Calculated properties

the reaction MoBr4* → MoBr3* + Br* on Mo(110) precovered with 10.7 O per nm², 1.12 nm² cell
functional: r2SCAN+rVV10//rev-vdW-DF2
remark: the same calculation in rev-vdW-DF2 missed its lab check on clean surfaces' barriers; the layer has a lower arrangement that the search missed; the layer rearranges into a higher form than its reference, and a lower one may exist
transition-state level on the energy profile, with the gas-phase reactant as zero: -3.16 eV

reaction N2H4* → 2 NH2* on Ru(10-15) precovered with 1.2 chd per nm², 1.69 nm² cell, chd: 1,3-cyclohexadiene
functional: optB88-vdW//rev-vdW-DF2
remark: the same calculation in rev-vdW-DF2 missed its lab check on clean surfaces' barriers; any barrier to entering the layer is left out
transition-state level on the energy profile, with the gas-phase reactant as zero: -1.42 eV